First-principles data

| formula | space group | case | functional | result |
|---|---|---|---|---|
| TiGeTe4 | #36 | - | r²SCAN and r²SCAN+rVV10 | highest polar LO phonon frequency 272 1/cm |
| monoclinic MnV2O6 | - | 600 K | r²SCAN+U | median free path ℓ of the phonons that carry heat 1.4 nm; median group speed of heat-conducting phonon modes 3.1 km s⁻¹; τ_median of heat-conducting phonons 0.52 ps |